Simulation summary

Q: What does HSE06 give for a near-interface oxygen vacancy in the Al2O3/As-terminated GaAs(001) stack (4.0 Å into the amorphous Al2O3 from interface 1, the upper As-terminated (001) face of GaAs against Al2O3, at a site bonded to 3 Al) (remark: one site in one model; this method missed its lab check)?
A: The isotropic Al-27 hyperfine coupling constant of the atom with the largest spin density, charge state +1 is 908.4 MHz.

Task: estimate the HSE06 result for O-deficient site (V_O) with added H close to the a-Al2O3/a-SiO2 interface (2.1 Å into the amorphous Al2O3 from interface 1) (remark: one site in one model; the passivant doesn't stay bonded at the defect; its depth differs with its charge; this method missed its lab check).
Answer: isotropic Al-27 hyperfine coupling constant of the atom with the largest spin density, charge state +2 268.5 MHz